Computed values

Crystal; System; Functional; Remark; Result
the aqueous cleavage of the Si-O bond of SiF3-OGa(OH)2(H2O) (a cluster model of a silicate of Ga) by OH⁻; 3 further explicit waters, etchant at 1 mol/L, associative path; ωB97M-V/SMD//B3LYP-D4; "this method missed its lab check; the vibrations don't confirm a saddle; includes the metal's uptake of water; the metal may hold too few waters; forms with a further bridge, which can be much lower, were left out"; electronic energy of the fourth transition state relative to the separated reactants (Si-O breaks and H transfer) -110.7 kJ/mol
the aqueous oxidation of the Zn-Te bond of Zn(OH)(H2O)2-TeH (a cluster model of ZnTe) by Br2; 3 further explicit waters, etchant at 1 mol/L, multistep oxidation; ωB97M-V/SMD//B3LYP-D4; "this method missed its lab check; the vibrations don't confirm a saddle; includes the metal's uptake of water; the metal may hold too few waters"; electronic energy of the fourth transition state relative to the separated reactants (Zn-Br forms and Zn-Te breaks) -234.2 kJ/mol
aqueous Si-O scission with the H3PO4/H3O⁺ pair as the etchant (SiF3-OSi(OH)3 cluster for SiO2); microsolvated by 3 additional H2O, c(preassociated etchant) = 1 mol/L, associative path; ωB97M-V/SMD//B3LYP-D4; this method missed its lab check; electronic energy of the fourth saddle point (Si–O dissociation step) relative to the separated-reactant asymptote -26.9 kJ mol⁻¹
the aqueous cleavage of the Si-O bond of SiF3-OSi(OH)3 (a cluster model of SiO2) by H3PO4; 1 further explicit water, etchant at 1 mol/L, associative path; ωB97M-V/SMD//B3LYP-D4; this method missed its lab check; "electronic energy of the fourth saddle point (Si–O dissociation step) relative to the separated-reactant asymptote -20.8 kJ mol⁻¹; Eel(product complex) − Eel(separated reactants) -45.0 kJ mol⁻¹"